Computed values

Within r2SCAN+SOC, TaNbC2 (I41/amd) is found to have a volume of 11.2 Å³ per atom. A chromium atom occupying a molybdenum lattice site (Cr_Mo) (next to 6 S) in NbMo₃S₇Se (#6) (1 in 6) was studied in r2SCAN+D3(BJ), where its density of states within about 0.4 eV of the Fermi level equals 0.211 states/eV per atom, its spin polarisation near the Fermi level equals -29.37 %, its net spin moment of the cell equals 1.28 μB and its largest spin moment on one atom equals 1.883 μB. An indium atom occupying a germanium lattice site (In_Ge) (site 1 of 3) in Ti₅Pt₃Ni₂Ge₅ (#5) (1 in 10) was studied in r²SCAN, where its lattice constant a equals 13.05 Å, its lattice constant b equals 5.855 Å, its lattice constant c equals 9.230 Å, its mean distance from the doped site to its 10 nearest neighbours equals 2.814 Å and its change in volume per atom equals 1.534 %. Ga₃PAs₂(010) (#9) (17.8 Å film) was studied in TASK, where its ionization potential equals 5.26 eV. Within r²SCAN, Ni₄Al(001) (#87) (7.1 Å film) is found to have a density of states within about 0.2 eV of the Fermi level of 1.535 states/eV per atom. A zinc atom occupying a nickel lattice site (Zn_Ni) (4-fold site) in Ni₅B₃ (#69) (1 in 20) was studied in r²SCAN, where its lattice constant a equals 7.371 Å, its lattice constant b equals 7.381 Å, its lattice constant c equals 10.03 Å, its mean distance from the doped site to its 4 nearest neighbours equals 2.171 Å and its change in volume per atom equals 1.107 %. Within r²SCAN, Ru₃Ir(100) (#44) (8.1 Å film) is found to have a mean distance to the nearest neighbour of 2.571 Å, a distance between the film's outermost nuclei of 6.561 Å and a shortest distance between two atoms of 2.563 Å. Within HSE, hexagonal MgB₂(101̄1) (8.5 Å film) is found to have a density of states within about 0.2 eV of the Fermi level of 0.199 states/eV per atom.